Simulation summary

adsorbate-free Si(001)-(2x1), gain peak (mostly the scissor of PH2 bonded to Si) in the infrared difference spectrum (after less before, reacting groups only, field normal to the surface, 20 cm-1 line width) of the step PH3(g) → PH2* + H* (at the two atoms of one dimer (bare Si and bare Si)), cell covering 2.4 square nanometres by r2SCAN+rVV10 (remark: the product may have lower forms) -> harmonic frequency ω 1075 cm^-1
hydroxylated α-Al2O3(0001), with 15.3 bridging OH per nm², band of the rock of CH3 bonded to Si (mixed with the antisymmetric Si-C stretch of CH3 bonded to Si; the 3rd highest in wavenumber of 3 such; one mode per cell) at the reacting site before the step O-SiMe3* + ZnEt2 → O-ZnEt* + SiMe3Et (earlier: SiMe3(NMe2) binds at O-H and loses NMe2 as HNMe2), 1.4 nm² cell by r2SCAN+rVV10 (remark: such values missed their lab check in r2SCAN+rVV10) -> harmonic frequency ω 661 cm^-1
low-cristobalite SiO2(101) (single-silanol coverage: 4.9 nm⁻²), band of the Si-O stretch of OH bonded to Si (mixed with the motion of the slab's own bonds; 2 modes per cell) at the reacting site after the step O-H* + Si(nPr)Cl3 → O-SiCl3* + C3H8, cell covering 1.6 square nanometres by rev-vdW-DF2 (remark: such values missed their lab check in r2SCAN+rVV10; the product may have lower forms) -> ω_harm (intensity-weighted mean) 945 cm^-1
H-passivated diamond(111) with a single H on each top-layer C, band of the symmetric N-C stretch of CH3 bonded to N (mixed with the motion of the slab's own bonds; 4 modes per cell) at the reacting site after the step C-H* + Hf(NMe2)4 → C-Hf(NMe2)3* + HNMe2, cell covering 0.9 square nanometres by r2SCAN+rVV10 (remark: the product may have lower forms; less sure, as it couples to atoms that were held) -> ω_harm (intensity-weighted mean) 966 cm^-1, harmonic vibrational frequency upon H-to-D isotopic substitution 852 cm^-1